Computed values

cubic perovskite YAlO<sub>3</sub> was studied in DFT (PBE), where its conduction-band effective mass equals 0.46 m_e.

Ga5AlP6 [P31m] was studied in SCAN, where its conduction-band effective mass equals 0.29 m_e.

Within PBEsol+D3, lithium formate monohydrate (LiCH<sub>3</sub>O<sub>3</sub>) is found to have a conduction-band effective mass of 3.07 m_e.

Within DFT (PBE), ordered Sc<sub>0.5</sub>Al<sub>0.5</sub>N [P4/mmm] ((100)-plane biaxial strain: +3%) is found to have a conduction-band effective mass of 0.25 m_e.